Calculated properties

Calculations on N2 adsorbed on a clean amorphous InGaZnO4 surface (intact molecule, surface coverage 0.86 nm^-2) with r²SCAN+rVV10 (remark: one small patch, and a learned potential made the glass) yield a shortest bond from adsorbate N to surface Zn of 2.27 Å and a largest Δd(N-N) on adsorption of 0.000 Å.